{"compound": "As2KTa", "space_group": "I-42d, tetragonal", "method": "r²SCAN", "remark": "without LO-TO splitting", "highest Γ-point phonon frequency [cm-1]": 300}
{"compound": "Pb3SnTe4", "space_group": "Pm-3m, cubic", "method": "r²SCAN", "remark": "doubtful: the gap is so narrow that the bands may be inverted", "direction-averaged hole mass m_h (harmonic mean) [m0]": 0.038}
{"compound": "tetradymite-type Bi2Te2Se", "space_group": "R-3m", "method": "rVV10", "wavenumber of the lowest-lying optical phonon at the Brillouin zone centre (negative if imaginary) [cm-1]": 36.74}
{"compound": "S2V", "space_group": "Pa-3, cubic", "system": "same cell size and shape as MnS2", "method": "r²SCAN", "wavenumber of the lowest-lying optical phonon at the Brillouin zone centre (negative if imaginary) [cm-1]": 163.0}
{"compound": "Mg2GeO4", "space_group": "Fddd", "method": "rigid-ion Morse (force field)", "energy per atom referenced to the Fd-3m structure [meV/atom]": 211.4}
{"compound": "Cd5S3Se2", "space_group": "I-4m2, tetragonal", "system": "uniaxial strain ∥ [001]: -1%", "method": "TPSS", "computed band gap [eV]": 1.00}
{"compound": "Be3Mg3Se4Te2", "space_group": "P3m1, trigonal", "method": "PBEsol", "remark": "without LO-TO splitting", "highest Γ-point phonon frequency [cm-1]": 538}
{"compound": "Cs4F5K", "space_group": "I4, tetragonal", "method": "PET-MAD-S 1.6 (machine-learned potential)", "volume [Å3/atom]": 25.5}
{"compound": "Hg3CdSe4", "space_group": "R3m", "method": "LDA", "remark": "doubtful: it includes the strain energy of another functional's geometry", "heat of formation [eV per atom]": -0.26}
{"compound": "AlGaSc2", "space_group": "Fm-3m, cubic", "method": "HSE06", "DOS near E_F (about ±0.2 eV) [states/eV per atom]": 0.293, "polycrystalline shear modulus in the Voigt-Reuss-Hill approximation [GPa]": 41.23, "modulus of elasticity (Hill average) [GPa]": 104.9, "C11 [GPa]": 93.45, "C12 [GPa]": 68.43, "C44 [GPa]": 86.27}
{"compound": "Br2LuS2Sc", "space_group": "Pmm2, orthorhombic", "method": "r2SCAN+D3(BJ)", "lattice constant a [angstrom]": 3.840, "lattice parameter b [angstrom]": 5.177, "c [angstrom]": 8.009, "crystallographic density D_x [g/cm^3]": 4.630, "mean nearest-neighbour (NN) spacing [angstrom]": 2.632, "average distance from Br to its 2 nearest neighbors [angstrom]": 2.698}
{"compound": "CdSnSe2", "space_group": "P4/mmm", "system": "on the lattice of CdHgSe2", "method": "BEEF-vdW", "remark": "without LO-TO splitting", "highest Γ-point phonon frequency [cm-1]": 132}